Simulation summary

Task: estimate the r2SCAN meta-GGA result for an ultrathin sheet of ordered W₀.₅Mo₀.₅Se₂ (ε_biax = +3% in plane).
Answer: electron affinity 4.33 eV

Q: What does LAK give for ScTaO₄ (scandium tantalum oxide) [#65] (remark: doubtful)?
A: The mean electron mass is 0.91 m_e.

Q: What does DFT (PBEsol) give for Nb3VSe4Te4 [P3m1] (+1% biaxial strain in the (10-10) plane)?
A: The largest spin moment on one atom is 0.772 μB.

Task: estimate the DFT (PBEsol) result for B2 TiBe (remark: without LO-TO splitting).
Answer: top optical phonon 489 cm-1